DFT results

Q: What does r2SCAN give for TiTaNiAu (P4mm, No. 99)?
A: The resistivity times mean free path along worst axis is 22.6 ×10⁻¹⁶ Ω m².

Task: estimate the r2SCAN result for Rh2Ir7Pt (P-1).
Answer: resistivity times mean free path along worst axis 5.75 ×10⁻¹⁶ Ω m²

Q: What does r2SCAN give for SrZrPt₂ (P4/mmm, No. 123)?
A: The resistivity times mean free path along worst axis is 18.4 ×10⁻¹⁶ Ω m².

Q: What does r2SCAN give for MgAgAl3 (P-1)?
A: The resistivity times mean free path along worst axis is 14.9 ×10⁻¹⁶ Ω m².